DFT results

(001) surface of non-polar orthorhombic (Pbcn) HfO2, with water at a chemical potential of -1.5 eV from a free molecule's energy at 0 K, lowest termination found by r²SCAN+rVV10 (remark: not checked against measurements) → water coverage 7.2 H2O per nm²